tetragonal BaAuGa₂Si in I4mm by WC → D(E) averaged from about 0.2 eV below to about 0.2 eV above EF 0.432 states/eV per atom
tetragonal SiSn in P4̄m2 by PBEsol → D(E) averaged from about 0.2 eV below to about 0.2 eV above EF 0.080 states/eV per atom
cubic Mg₂Cu₆C in Fm3̄m by PBEsol (remark: doubtful) → D(E) averaged from about 0.2 eV below to about 0.2 eV above EF 0.335 states/eV per atom
LaIrGa3 in I4mm, on the lattice of LaNiGa3 by SOGGA → D(E) averaged from about 0.2 eV below to about 0.2 eV above EF 0.538 states/eV per atom
cubic MgPt₆Ag in Fm3̄m by r2SCAN (remark: doubtful) → D(E) averaged from about 0.2 eV below to about 0.2 eV above EF 0.774 states/eV per atom
tetragonal MgPt₆Al in P4/mmm by HSE03+SOC → D(E) averaged from about 0.2 eV below to about 0.2 eV above EF 0.596 states/eV per atom
monoclinic TiMoSi₂ in C2/m by optB86b-vdW → D(E) averaged from about 0.2 eV below to about 0.2 eV above EF 0.665 states/eV per atom, average band velocity magnitude at EF 4.524 10⁵ m/s
cubic Ba₃MgO in Pm3̄m, +2% equibiaxial strain in (001) by LDA → D(E) averaged from about 0.2 eV below to about 0.2 eV above EF 0.989 states/eV per atom, strain energy per atom 2.153 meV atom⁻¹, mean biaxial stress (tension positive) 0.590 GPa
monoclinic InGaNSb in P2₁/m by HSE06 → D(E) averaged from about 0.2 eV below to about 0.2 eV above EF 0.198 states/eV per atom
trigonal HfSn₂Te₆ in P3̄m1, +2% equibiaxial strain in (0001) by r2SCAN+SOC → D(E) averaged from about 0.2 eV below to about 0.2 eV above EF 0.224 states/eV per atom
TiMo2Si2C5 in R3m by LDA → D(E) averaged from about 0.2 eV below to about 0.2 eV above EF 0.419 states/eV per atom
BaMnCoP2 in I-4m2 by PBEsol → D(E) averaged from about 0.2 eV below to about 0.2 eV above EF 0.537 states/eV per atom, shear modulus (VRH average) 61.16 GPa, Hill-averaged Young's modulus 151.7 GPa, stiffness matrix element C11 202.3 GPa, stiffness matrix element C12 65.54 GPa, stiffness matrix element C13 62.18 GPa